r2SCAN run on threefold-coordinated C atom (Si_3≡C•) near the interface of SiO2 on polar 4H-SiC faces, 0.8 Å into the 4H-SiC from interface 2, the C face, (000-1), of 4H-SiC against SiO2, total charge 0, reaction: C• + H2 → C-H + H (remark: one path at one site in one model; the products have a lower arrangement; only H's modes are counted; the same calculation in HSE06 missed its lab check) finished: ZPE correction to the forward barrier (H) = -0.125 eV, change in forward barrier height due to zero-point energy, deuterated = -0.088 eV, ZPE(transition state) − ZPE(final state) for hydrogen = -0.081 eV, zero-point vibrational energy correction to the reverse activation barrier, deuterium isotope = -0.058 eV, ZPE(final state) − ZPE(initial state), H isotope = -0.044 eV, zero-point vibrational energy (ZPVE) correction to the energy of reaction, deuterium case = -0.031 eV
r²SCAN+rVV10 run on organosilicate glass (SiCOH) with one methyl group to each Si (modelled as Si22C22O33H66), one HF molecule, at one cell's bottleneck, centred 1.32 Å from the nearest atom of the undisturbed glass, closest contact H to O 1.54 Å (remark: not checked against measurements; the glass is a bond-switching model; a lower path may be missing) finished: gas permeation barrier, taken as the maximum insertion energy along the easiest path through the glass with respect to the free gas = -0.18 eV, bottleneck energy of the easiest diffusion path through the glass, relative to the most stable site = 0.39 eV, zero-point contribution to the permeation barrier = 0.08 eV
transition-state theory on r²SCAN+rVV10 run on otherwise clean Si(001)-2×1, with its top three layers of Ge, reaction H* + H* → H2(g) (recombinative desorption) at the two atoms of one dimer (Ge-H and Ge-H), in-plane supercell area 2.36 nm² (remark: this method missed its lab check on barriers; a higher saddle may lie on the way; other bonds change too; the surface rearranged as it relaxed) finished: decadic logarithm of the kinetic constant for passing over the barrier, k in s⁻¹, at 400 °C = -0.6, decadic logarithm of the kinetic constant for passing over the barrier, k in s⁻¹, at 600 °C = 2.7, decadic logarithm of the kinetic constant for passing over the barrier, k in s⁻¹, at 800 °C = 4.7, decadic logarithm of the kinetic constant for passing over the barrier, k in s⁻¹, at 1000 °C = 6.2
r²SCAN+rVV10 run on α-cristobalite SiO2(101) slab with single (Q3) silanols at a coverage of 4.9 nm⁻², surface O atom (bonded to H, and to Si of the adsorbate; accepting an H bond from O, donating an H bond to O; 0.9 Å above the adsorbate-free surface's top heavy atom) beside reacted SiF2 (turned into F2HOSi (with OH from the slab, on Si)), surface coverage 0.61 nm⁻² (remark: other products may be lower) finished: d_O-H = 0.98 Å, surface–adsorbate O–Si bond length = 1.62 Å, hydrogen-bond distance from the donated H to the O acceptor = 1.81 Å, d(H···A) of the H-bond accepted from O = 1.89 Å
r²SCAN+rVV10 run on near-interface dangling-bond defect on a Si atom bonded to three O atoms, in SiO2 on (001) silicon (model 2), 2.6 Å into the amorphous SiO2 from interface 1, total charge 0, reaction: Si• + H2 → Si-H + H (remark: one path at one site in one model; the reactants have a lower arrangement; the same calculation in HSE06 missed its lab check) finished: initial-state energy relative to the isolated neutral dangling bond and gas-phase H2 = 0.17 eV
LAK on r²SCAN geometries run on low-density amorphous InGaZnO4 (5.53 g/cm³), Zn atom (bonded to 4 O; 3.68 Å from the defect) at an O vacancy holding two H (charge +2; as one H on metal and a hydroxyl; the missing O was bonded to 2 In and 2 Zn; nearest metals In at 1.9 Å, In at 2.1 Å, Zn at 2.4 Å, Zn at 3.1 Å and Ga at 3.6 Å) (remark: such values missed their lab check; a learned potential made the glass) finished: electric quadrupole interaction constant C_Q(⁶⁷Zn) = 41.4 MHz
optB88-vdW//rev-vdW-DF2 run on elementary step CHCCHC_ad → 2 CHC_ad on Ru(0001) with an O precoverage of 3.9 × 10¹⁴ atoms/cm², slab cell with a surface area of 1.02 nm² (remark: the same calculation in rev-vdW-DF2 missed its lab check on clean surfaces' barriers; the layer rearranges into a higher form than its reference, and a lower one may exist) finished: reaction barrier measured from the adsorbed reactant = 1.60 eV, transition-state energy relative to the separately adsorbed products = 1.03 eV, difference in gas-referenced transition-state energy between the covered and clean surfaces (covered − clean) = 1.10 eV
harmonic transition-state theory on optB88-vdW//rev-vdW-DF2 run on reaction Ti(CH3)2Cp2* → Ti(CH3)Cp2* + CH3* on Al-terminated Al3Ti(110) (remark: the same calculation in rev-vdW-DF2 missed its lab check on barriers; it probably has a faster way to split; an earlier saddle may be higher) finished: log10 of the forward rate constant in s⁻¹ at 200 °C = 11.3, log10 of the forward rate constant in s⁻¹ at 300 °C = 11.7, log10 of the forward rate constant in s⁻¹ at 400 °C = 11.9, log10 of the backward rate constant in site⁻¹ s⁻¹ at 300 °C and unit coverages = 8.2, reactive sticking coefficient at 300 °C (log10) = -0.1